When a MoSi(213̄0) slab [P6̄m2, #187] is calculated with DFT (r2SCAN), the surface formation energy is 2.44 J/m^2.
We ran DFT (r2SCAN) on CdAsP [I2₁2₁2₁, #24] and found that its net spin moment is 0.00 μB per atom.